First-principles data

Calculations on C6H5FN2 [P-1] with r2SCAN+D3(BJ) yield a bulk elastic modulus of 12 GPa.
With r2SCAN+D3(BJ), we obtain for HfVPt2Se8 [P2/m] (non-spin-polarized) a DOS within ~0.4 eV of EF of 0.403 states/eV per atom and a relative energy vs. FM start of 405.7 meV per V atom.
Calculations on Mg2Cd3InCu2 [C222] with DFT-HSE06 yield a calculated energy band gap of 0.00 eV.
Calculations on Mo3Pt2Cu3 [R32] with MACE-MPA-0 (machine-learned potential) yield an average volume per atom of 14.6 Å^3/atom.